DFT results

interstitial H in amorphous In-W oxide (In:W = 14:1), 156-atom sample no. 1 by DD-PBE0 (remark: a learned potential made the glass; not checked against measurements) -> energy below the CB edge at which the formation energies of the most stable +1 site and the most stable -1 site cross (hydride only for charge -1) -1.07 eV, trap depth below EC of the (+1/-1) level, with the energetically preferred site taken for each charge -0.69 eV